First-principles data

Crystal	Symmetry	System	Theory	Remark	Result	observed
Fe₃GaIr₄	P4₂/mmc	-	r2SCAN	-	largest atomic magnetic moment 3.39 Bohr magnetons; μ_0M_s 0.00 T; absolute DOS spin polarization at EF 0.00 %; energy advantage of parallel spin alignment over the best alternative arrangement -91 meV per magnetic atom	-
Cu₂IrO₅	C2/c	-	r2SCAN	-	heat of formation -0.73 eV/atom	-
arsenic tritelluride	P2₁/c	-	evGW0	-	calculated energy band gap 1.23 eV	band gap 1.0 eV
Al₃MoO₆	R3̄	-	r²SCAN+U	-	net spin moment 0.00 μB/atom	-
Cd₂S₄Sn₃	R3̄m	-	r2SCAN	-	net spin moment 0.00 μB/atom	-
OsPdS₃	P1̄	-	r²SCAN+rVV10	-	mass density 7.73 g/cm^3; energy above the convex hull of competing phases 88 meV/atom; cohesive energy Ec 4.87 eV/atom; DOS at the Fermi level 0.13 per eV per atom	-
tetranickel nitride	Pm3̄m	-	r2SCAN	-	heat of formation 0.09 eV/atom	-
BaMgSn2Se6	P21/c	-	r2SCAN	-	net spin moment 0.00 μB/atom	-
BaCo₂Nd	R3m	-	r2SCAN	-	heat of formation 0.11 eV/atom	-
CrP₄Zn₃	P2₁/c	-	r²SCAN+rVV10	-	largest atomic magnetic moment 2.45 Bohr magnetons; μ_0M_s 0.00 T; absolute DOS spin polarization at EF 0.00 %; energy advantage of parallel spin alignment over the best alternative arrangement -57 meV per magnetic atom	-
Ir₂O₆Si	P2₁	-	r2SCAN	-	mass density 8.63 g/cm^3; energy above the convex hull of competing phases 78 meV/atom; cohesive energy Ec 5.56 eV/atom; DOS at the Fermi level 0.30 per eV per atom	-
In₂SnTi	Pmn2₁	-	r2SCAN	-	mass density 7.31 g/cm^3; energy above the convex hull of competing phases 26 meV/atom; cohesive energy Ec 3.37 eV/atom; DOS at the Fermi level 0.38 per eV per atom	-
La4CuTi2O11	P4/mmm	-	HSE06	-	cell volume per atom 14.4 A^3/atom	-
Co₃MnO₁₄Y₄	R3̄m	-	r²SCAN+U	the magnetic order is undecided	net spin moment 0.18 μB/atom	-
Au₂Bi₂CdCs₂	C2/m	-	HSE06	-	calculated minimum direct band gap 1.98 eV; calculated electronic band gap Eg with SOC included 1.44 eV	-
C₂Mn₂Nb	P3̄	-	PBEsol	-	mass density 7.59 g/cm^3; energy above the convex hull of competing phases 318 meV/atom; DOS at the Fermi level 0.52 per eV per atom	-
O₂TlZr₂	I4/mmm	-	r2SCAN	-	bulk modulus B0 129 GPa	-
AlInNi₂O₅	P2₁	-	r²SCAN+U	-	net spin moment 0.06 μB/atom	-
ClF·HF	P2₁	-	rev-vdW-DF2	-	cell volume per atom 16.1 A^3/atom	-
CoMn₂Pd₂	I4/mmm	-	r2SCAN	-	calculated energy band gap 0.00 eV	-
In₅NiV₂	P4/mbm	double counting: fixed, bands: pbesol, kelvin: 600	PBEsol+DMFT at 600 K with a fixed double counting, paramagnetic	-	band gap of the paramagnetic state from DMFT 0.0 eV; DMFT mass renormalization 3.43; γ_DMFT per f.u. 59.6 mJ/(mol K²); largest dynamically screened local magnetic moment along a single axis in the paramagnetic phase (DMFT) 1.99 Bohr magnetons; max. local √⟨m_z²⟩ (DMFT) 2.71 Bohr magnetons	-
GeHfO₆Zn₂	P1̄	-	r2SCAN	-	mass density 6.76 g/cm^3; energy above the convex hull of competing phases 70 meV/atom; cohesive energy Ec 5.32 eV/atom	-
IrNiPdRuYZn	Pm	-	r2SCAN	the magnetic order is undecided	largest atomic magnetic moment 0.73 Bohr magnetons; μ_0M_s 0.00 T; absolute DOS spin polarization at EF 0.00 %; energy advantage of parallel spin alignment over the best alternative arrangement -3 meV per magnetic atom	-
BNiO₂	I4̄2d	-	HSE06	-	heat of formation -1.67 eV/atom	-
Cu₃Ni₃Te	C2/m	-	r2SCAN	-	mass density 8.40 g/cm^3; energy above the convex hull of competing phases 27 meV/atom; cohesive energy Ec 4.02 eV/atom; DOS at the Fermi level 0.66 per eV per atom	-
Bi₂CuInO₆	P2₁/c	-	r²SCAN+rVV10	-	calculated energy band gap 0.47 eV	-
Bi₃Sc₃Si₄	P6̄2m	-	r²SCAN+rVV10	-	net spin moment 0.00 μB/atom	-
CuGdO₂	R3̄m	-	r2SCAN	not an altermagnet	spin polarisation of the current along its most favourable direction 0.00 %; maximal altermagnetic spin-splitting energy 0.00 eV; average AM spin splitting 0.000 eV	-
Fe₃GdSi₂	P6/mmm	-	r2SCAN	-	net spin moment 0.00 μB/atom	-
Ca3LaMnBi5	R-3m	-	r2SCAN	-	heat of formation -0.75 eV/atom	-
BBe₂CN	Pmmn	-	r2SCAN	-	heat of formation -0.47 eV/atom	-
InRhSb₂	P2₁/c	-	r²SCAN+rVV10	-	heat of formation -0.37 eV/atom	-